First-principles data

When the (110) surface plane of lithium cobalt oxide LiCoO2 (P4/mmm, tetragonal) (4.2 Å thick film) is calculated with PBE+U, the net magnetization is 0.97 μB per atom.